| Compound | Case | Theory | Remark | Result |
|---|---|---|---|---|
| gallium arsenide | Mn substitutional on Ga, charge -1, spin 5/2, about Td symmetry, nucleus: As with 4 Ga at 2.44 to 2.45 Å, 6.2 Å from the atom with the most spin, mean of 12 alike | HSE | - | quadrupole coupling constant e²qQ/h of ⁷⁵As -10.3 MHz; asymmetry parameter η 0.15; atomic spin population (Voronoi partitioning) 0.006 electrons; N_s↑ − N_s↓ in the atom's PAW sphere 0.001 electrons; p-projected spin magnetization within the atom's PAW sphere 0.003 electrons |
| rutile germanium dioxide | As substitutional on Ge, charge 0, spin 1/2, about D2h symmetry, nucleus: As with 6 O at 1.93 to 1.96 Å, part of the defect and with the most spin | r2SCAN on HSE06 geometries | this charge is never the stable one; the sign means little, as η is near 1 | quadrupole coupling constant e²qQ/h of ⁷⁵As -23.2 MHz |
| 4H-silicon carbide | As substitutional on Si neighboring a Ti substitutional on Si, 4H polytype, charge 0, spin 1/2, on the hexagonal site of Si and the quasi-cubic site of Si, about Cs symmetry, nucleus: As with 4 C at 1.89 to 1.94 Å, part of the defect, 3.2 Å from the atom with the most spin | r2SCAN on HSE06 geometries | - | quadrupole coupling constant e²qQ/h of ⁷⁵As -32.0 MHz; atomic spin population (Voronoi partitioning) 0.033 electrons |